Calculated properties

Formula & Symmetry & Case & Theory & Remark & Substitution energy [eV] \\
\hline
Rb$_{2}$MgMnF$_{6}$ & Fm-3m, #225 & In$_{Mg}$, 1/4 substitution & mBEEF & doubtful: it includes the strain energy of another functional's geometry & 5.5 \\
2H-tungsten disulfide & P6$_{3}$/mmc, #194 & Rh$_{W}$, 1/8 substitution & r²SCAN+rVV10 & doubtful: it includes the strain energy of another functional's geometry & 4.0 \\
ScAgZnAl & F-43m, #216 & Sn$_{Al}$, 1/8 substitution & r²SCAN+D3(BJ) & - & 0.6 \\
Cd2Zn6S5Te3 & P3m1 & In substituting for Zn (site 5 of 6), 1 in 18 & BEEF-vdW & doubtful: it includes the strain energy of another functional's geometry & 1.4 \\
Pb$_{7}$SnS$_{6}$Se$_{2}$ & P-1, #2 & Bi$_{Pb}$ (next to 5 S and 1 Se), 1/14 substitution & PBEsol & - & 0.7 \\
BaLaNiBiO6 & Cm & Mo substituting for Bi, 1 in 4 & SCAN+rVV10 & doubtful: it includes the strain energy of another functional's geometry & -7.0 \\
TiRuPtAl & P4mm, #99 & Nb$_{Ti}$, 1/8 substitution & PBEsol & - & 1.4 \\
ilmenite NiTiO3 & R-3 & Al substituting for Ti, 1 in 8 & TM & not the ground state; doubtful: it includes the strain energy of another functional's geometry & 1.9 \\
ordered Ga$_{0.5}$Al$_{0.5}$N & R3m, #160 & O$_{N}$ (next to 1 Al and 3 Ga), 1/16 substitution & r²SCAN+rVV10 & - & -0.5 \\
Ba$_{2}$PtCuZn$_{6}$ & R-3m, #166 & Li$_{Zn}$, 1/18 substitution & SevenNet-0 (machine-learned potential) & - & 0.1 \\
LiLuC$_{2}$O$_{6}$ & R-3, #148 & Zn$_{Li}$, 1/4 substitution & PET-OMat-S (machine-learned potential) & - & 3.1 \\
Zr$_{3}$GeO$_{8}$ & I-42m, #121 & Re$_{Zr}$ (4-fold site), 1/12 substitution & LDA & doubtful: it includes the strain energy of another functional's geometry & 8.7 \\
Ti$_{5}$Ru$_{6}$Zn & C2/m, #12 & Nb$_{Ti}$ (site 2 of 3), 1/10 substitution & PET-OMat-S (machine-learned potential) & - & 0.6 \\
hexagonal-diamond germanium & P6$_{3}$/mmc, #194 & Bi$_{Ge}$, 1/48 substitution & PBEsol & doubtful & 1.1 \\
Ga3Al3P5Sb & P3m1 & Zn substituting for Al (site 1 of 3), 1 in 9 & r²SCAN & - & 0.4 \\
ordered Ga$_{0.875}$Al$_{0.125}$As & Cmm2, #35 & Si$_{As}$ (site 1 of 4), 1/16 substitution & r²SCAN+rVV10 & doubtful & 1.5 \\
Ca$_{4}$N$_{2}$ClI & R-3m, #166 & C$_{N}$, 1/8 substitution & HSE06 & doubtful: it includes the strain energy of another functional's geometry & 4.2 \\
FrKAg$_{2}$Te$_{2}$ & P-3m1, #164 & S$_{Te}$, 1/8 substitution & r²SCAN & - & 0.1 \\
gamma-trititanium pentoxide & - & Se$_{O}$ (site 1 of 3), 1/20 substitution & PBEsol & - & 5.5 \\
CaIn$_{5}$O$_{8}$ & F-43m, #216 & Zn$_{In}$ (4-fold site), 1/20 substitution & HSE06 & doubtful & -1.0 \\
cubic BaFeO3 & Pm-3m & Sn substituting for Fe, 1 in 8 & vdW-DF-cx & doubtful: it includes the strain energy of another functional's geometry & -0.8 \\
Mg2Cd4Se5Te & P3m1 & Zn substituting for Mg (next to 3 Se and 1 Te), 1 in 8 & PET-MAD-S 1.6 (machine-learned potential) & - & 1.4 \\
Ti$_{3}$Rh$_{2}$In$_{3}$ & P-62m, #189 & Hf$_{Ti}$, 1/9 substitution & r²SCAN & - & -0.1 \\
TaW7 & Pm-3 & Hf substituting for Ta, 1 in 8 & OFR2 & doubtful: it includes the strain energy of another functional's geometry & 0.7 \\
NaCl-type tin selenide & - & Si$_{Se}$, 1/16 substitution & revTPSS & doubtful: it includes the strain energy of another functional's geometry & 2.0 \\
Mg$_{2}$HfPd$_{9}$ & P4/mmm, #123 & In$_{Mg}$, 1/4 substitution & PET-MAD-S 1.6 (machine-learned potential) & - & 0.0 \\
BaSrSn$_{2}$Se$_{4}$ & P2/m, #10 & Bi$_{Sn}$ (site 1 of 2), 1/8 substitution & WC & doubtful: it includes the strain energy of another functional's geometry & 1.1 \\
MgBeSn$_{2}$As$_{4}$ & I-4, #82 & Sr$_{Mg}$, 1/4 substitution & r²SCAN & - & 0.6 \\
titanium aluminum carbide 312 MAX phase & - & Pb$_{Ti}$ (6-fold site), 1/24 substitution & PBEsol & - & 8.7 \\
shandite-type Pd$_{3}$Pb$_{2}$Se$_{2}$ & - & Sb$_{Pb}$ (6-fold site), 1/8 substitution & rev-vdW-DF2 & doubtful: it includes the strain energy of another functional's geometry & 0.4 \\
ZrNi$_{4}$In & F-43m, #216 & Al$_{In}$, 1/4 substitution & PET-OMAD-S (machine-learned potential) & - & -0.6 \\
CaZnF5 & C2/c & Hg substituting for Zn, 1 in 4 & AM05 & doubtful: it includes the strain energy of another functional's geometry & 1.9 \\